Within isotropic Eliashberg theory in PBEsol, SrGa2Si (space group Cmcm, orthorhombic) is found to have a superconducting temperature by isotropic Eliashberg theory of 0.3 K. Ga9As7S2Cl2 (space group Imm2) was studied in vdW-DF3-opt2, where its energy of formation equals -0.51 eV per atom.